| compound | system | functional | result |
|---|---|---|---|
| tetragonal (P42/nmc) Hf0.5Zr0.5O2 | clamped to the polar phase's (001) plane at -2% biaxial strain, in its own lowest orientation, one quasi-random Hf16Zr16O64 cell | r2SCAN+rVV10 | effective CN of Hf 6.5; d_mean(Hf), bond length 2.134 Å; effective CN of Zr 6.6; d_mean(Zr), bond length 2.147 Å; effective CN of O 3.3; d_mean(O), bond length 2.141 Å |
| HfO₂, o-phase, Pbca, antipolar | clamped to the polar phase's (001) plane at +1% biaxial strain, in its own lowest orientation | r2SCAN+rVV10 | effective CN of Hf 6.9; d_mean(Hf), bond length 2.141 Å; effective CN of O 3.5; d_mean(O), bond length 2.138 Å |